DFT results

Within r²SCAN, the Sr₂₀Ge₁₁ (110) surface [Amm2, no. 38] is found to have a surface energy per unit area of 0.58 J/m^2.
SrZrO₃ [Pnma, no. 62] was studied in DD-RSH-CAM with spin-orbit coupling, where its calculated bandgap energy equals 6.59 eV.